Computed values

reaction Ru(C2H5)Cp(CO)2* → Ru(CH3CH)Cp(CO)2* + H* on C2H5-precovered Ru(10-15) (4.1 nm⁻²), simulation cell of 1.69 nm² in the surface plane by optB88-vdW//rev-vdW-DF2 (remark: the same calculation in rev-vdW-DF2 missed its lab check on clean surfaces' barriers) → transition-state energy relative to the adsorbed reactant 0.09 eV
the reaction Ir(acac)(CO)2* → Ir(CH3C(O)CC(CH3)O)(CO)2* + H* on Ir(111) precovered with 5.6 NH per nm², 1.61 nm² cell, acac: acetylacetonate by r2SCAN+rVV10//rev-vdW-DF2 (remark: the same calculation in rev-vdW-DF2 missed its lab check on clean surfaces' barriers; the layer has a lower arrangement that the search missed; the barrier may be far too high, as the path may not begin at the reactant's lowest pose; the layer rearranges into a higher form than its reference, and a lower one may exist; the search may have missed a lower arrangement of the layer) → transition-state energy relative to the adsorbed reactant 1.20 eV, transition-state energy relative to the gas-phase reactant -1.77 eV
the reaction Si2H6* → 2 SiH3* on Rh(111) precovered with 1.3 hfac per nm², 1.57 nm² cell, hfac: hexafluoroacetylacetonate by optB88-vdW//rev-vdW-DF2 (remark: the same calculation in rev-vdW-DF2 missed its lab check on clean surfaces' barriers; it may split as it lands; the path may rise further; only an estimate, as no saddle converged; further bonds break past the saddle) → transition-state energy relative to the adsorbed reactant 0.06 eV
the reaction CH3N(CH3)CH2C(CH3)O* → CH3CCH2N(CH3)CH3* + O* on Al-terminated NiAl(100) by RPBE//rev-vdW-DF2 → transition-state energy relative to the adsorbed reactant 0.80 eV, transition-state energy relative to the gas-phase reactant -1.02 eV
reaction AlH(CH3)2* → AlH(CH3)* + CH3* on Al-terminated Al3Ta(110) precovered with 8.6 CH3O per nm², simulation cell of 1.4 nm² in the surface plane by r2SCAN+rVV10//rev-vdW-DF2 (remark: the same calculation in rev-vdW-DF2 missed its lab check on clean surfaces' barriers; the surface itself rearranges; the layer rearranges into a higher form than its reference, and a lower one may exist; an adsorbed state may be short-lived; the layer has a lower arrangement that the search missed; only an estimate, as no saddle converged) → transition-state energy relative to the adsorbed reactant 0.91 eV
surface reaction CH3CH(CH3)OH* → CH3CH(CH2)OH* + H* over Mo(110) in the presence of 2.3 adsorbed acac groups per nm², 1.75 nm² cell, acac: acetylacetonate by optB88-vdW//rev-vdW-DF2 (remark: the same calculation in rev-vdW-DF2 missed its lab check on clean surfaces' barriers; the layer has a lower arrangement that the search missed) → transition-state energy relative to the adsorbed reactant 1.02 eV
reaction Ni(CH2CHCH2)(Cp)* → Ni(cyclo[CCHCHCHCH])(CH2CHCH2)* + H* on Ni/Si-terminated NiSi(111) precovered with 5.2 Cl per nm², simulation cell of 1.16 nm² in the surface plane by RPBE//rev-vdW-DF2 (remark: the layer rearranges into a higher form than its reference, and a lower one may exist; the search may have missed a lower arrangement of the layer; the reactant is unbound in this method, so this means little) → transition-state energy relative to the adsorbed reactant 1.71 eV
surface dissociation step AlH2Cl* + * → AlH2* + Cl* on Al/Ru-terminated RuAl(110) by rev-vdW-DF2 (remark: this method missed its lab check) → transition-state energy relative to the adsorbed reactant 1.02 eV, transition-state energy relative to the gas-phase reactant -2.81 eV
the reaction WO2Cl2* → WOCl2* + O* on Si-terminated tetragonal WSi2(112) precovered with 8.0 Cl per nm², 1.24 nm² cell by RPBE//rev-vdW-DF2 (remark: the surface itself rearranges; the layer rearranges into a higher form than its reference, and a lower one may exist; an adsorbed state may be short-lived; the layer has a lower arrangement that the search missed; may include a further rebuilding of the surface; the reactant is unbound in this method, so this means little) → transition-state energy relative to the adsorbed reactant 0.68 eV
reaction SiH3N(CH3)2* → N(CH3)2* + SiH3* on Si-terminated CoSi2(111) precovered with 2.7 Me-amd per nm², 1.49 nm² cell, Me-amd: N,N'-dimethylacetamidinate by optB88-vdW//rev-vdW-DF2 (remark: the same calculation in rev-vdW-DF2 missed its lab check on clean surfaces' barriers; an adsorbed state may be short-lived; the layer has a lower arrangement that the search missed; the layer rearranges into a higher form than its reference, and a lower one may exist; only an estimate, as no saddle converged) → transition-state energy relative to the adsorbed reactant 1.22 eV
CH3OH* dissociation to CH2OH* + H* over Si-terminated HfSi(210) (lattice constants b < c < a) by rev-vdW-DF2 (remark: this method missed its lab check) → transition-state energy relative to the adsorbed reactant 1.37 eV, transition-state energy relative to the gas-phase reactant 0.22 eV
the reaction CH2OH* → CHOH* + H* on Hf/N-terminated HfN(100) by r2SCAN+rVV10//rev-vdW-DF2 (remark: the same calculation in rev-vdW-DF2 missed its lab check) → transition-state energy relative to the adsorbed reactant 1.67 eV
reaction Ti(N(CH3)2)4* → Ti(CH3NCH2)(N(CH3)2)3* + H* on Si-terminated C54-TiSi2(111) precovered with 8.8 Si per nm², simulation cell of 1.82 nm² in the surface plane by rev-vdW-DF2 (remark: this method missed its lab check on clean surfaces' barriers; the search may have missed a lower arrangement of the layer) → transition-state energy relative to the adsorbed reactant 1.11 eV, transition-state energy relative to the gas-phase reactant -0.56 eV
reaction TiCpCl3* → TiCl3* + (Cp)* on Si/Ti-terminated Ti5Si3(0001) by rev-vdW-DF2 (remark: this method missed its lab check; the program warned about an electronic state; it probably has a faster way to split; the saddle is mainly another motion than the bond's breaking) → transition-state energy relative to the adsorbed reactant 1.34 eV, transition-state energy relative to the gas-phase reactant -1.23 eV
reaction AlH2(hfac)* → AlH(hfac)* + H* on Al/Cu-terminated θ-CuAl2(101), hfac: hexafluoroacetylacetonate by r2SCAN+rVV10//rev-vdW-DF2 (remark: the same calculation in rev-vdW-DF2 missed its lab check; the barrier may be too low, as DFT didn't follow the whole path) → transition-state energy relative to the adsorbed reactant 0.32 eV, transition-state energy relative to the gas-phase reactant -2.06 eV
MoSi2(110) surface step SiFCH3(a) → SiCH3(a) + F(a) (tetragonal phase, Mo/Si-terminated) by optB88-vdW//rev-vdW-DF2 (remark: the same calculation in rev-vdW-DF2 missed its lab check) → transition-state energy relative to the adsorbed reactant 0.51 eV